compound, system, theory, remark, result
O vacancy decorated with 2 F near the interface of amorphous SiO₂ on amorphous InGaZnO₄ (model no. 2), 1.7 Å into the a-SiO₂ from interface 1, r2SCAN meta-GGA, one site in one model; not checked against measurements, "binding energy of 2 F relative to free atoms (positive = bound), in charge state 0 before and after 12.02 eV; E_bind(2 F) referenced to free atoms, positive for binding, at EF = EC of a-InGaZnO₄ 12.02 eV"
an O vacancy with added 2 F near the interface of amorphous Al2O3 on amorphous InGaZnO4, 2.5 Å into the amorphous InGaZnO4 from interface 2, HSE06 hybrid DFT, one site in one model; a nearby site is lower; a lower state of another sort isn't counted; a lower structure may be missing; not checked against measurements, "total detachment energy of 2 F to free atoms, Fermi level at the valence band edge of amorphous InGaZnO₄ 4.17 eV; total binding energy with respect to 2 isolated F atoms (positive = stable), Fermi level at the middle of the a-InGaZnO₄ band gap 6.79 eV"
complex of one oxygen vacancy and 2 fluorine atoms near the a-Al₂O₃/a-InGaZn₄O₇ interface, 0.1 Å into the a-Al₂O₃ from interface 1, HSE06 hybrid DFT, one site in one model; not checked against measurements, "binding energy of 2 F relative to free atoms (positive = bound), in charge state 0 before and after 10.80 eV"
complex of one oxygen vacancy and 2 fluorine atoms near the a-HfO₂/a-InGaZnO₄ interface, 2.4 Å into the a-InGaZnO₄ from interface 1, r2SCAN meta-GGA, one site in one model; includes a wider rearrangement of the stack; a lower structure may be missing; not checked against measurements, "total detachment energy of 2 F to free atoms, Fermi level at the valence band edge of amorphous InGaZnO₄ 5.53 eV; total binding energy with respect to 2 isolated F atoms (positive = stable), Fermi level at the middle of the a-InGaZnO₄ band gap 7.04 eV; E_bind(2 F) referenced to free atoms, positive for binding, at EF = EC of a-InGaZnO₄ 8.55 eV"